| formula | symmetry | method | E_form [eV/atom] |
|---|---|---|---|
| LaBiO3 | C2/m | MACE-MPA-0 (machine-learned potential) | -2.44 |
| CuAlF6 | P3 | SevenNet-l3i5 (machine-learned potential) | -2.45 |